First-principles data

Compound & Symmetry & System & Method & Volume per atom [Å³/atom] \\
\hline
Li$_2$TaNbO$_6$ & R-3 & under biaxial strain of +1% in the (0001) plane & SevenNet-l3i5 (machine-learned potential) & 11.2 \\